DFT results

formula & system & method & remark & result \\
\hline
freestanding (011)-oriented Hf$_{0.5}$Zr$_{0.5}$O$_{2}$ thin film 8 cation layers thick, cut from the ferroelectric orthorhombic Pca2_1 phase & polar axis along c, alternating Hf and Zr planes, 1 NH$_{3}$ adsorbed per 37 Å² surface cell on each side & r²SCAN on r²SCAN+rVV10 geometries & not checked against measurements; includes the effect of the field from its faces' net charge; the bare film is only metastable; it may have no barrier to the lower form; only metastable & binding energy per adsorbed NH$_{3}$ relative to the pristine film (negative for favorable binding) -1.260 eV \\
suspended 5-cation-layer-thick membrane cut parallel to the (011) plane of polar orthorhombic HfO$_{2}$ (Pmn2_1) & indexed on a 3.4 × 5.1 × 3.8 Å cell, with 2 × (O replaced by 2 F) on each face per 43 Å² cell, faces named by its polarization as cut & r²SCAN on r²SCAN+rVV10 geometries & not checked against measurements; the film left that phase as it relaxed, and what it became depends on the search; rough, as the bare film leaves this phase & ΔE per O → 2 F exchange vs. the bare slab (HF in, H$_{2}$O out, negative if favorable) -1.893 eV \\
free-standing (110) slab of tetragonal (P42/nmc) ZrO$_{2}$ with 6 cation layers & reference cell for hkl: 3.6 × 3.6 × 5.2 Å, adsorbate loading per face: 1 HF per 26 Å² & PBEsol on r²SCAN+rVV10 geometries & not checked against measurements; the bare film is only metastable; it may have no barrier to the lower form; only metastable & binding energy per adsorbed HF relative to the pristine film (negative for favorable binding) -2.186 eV \\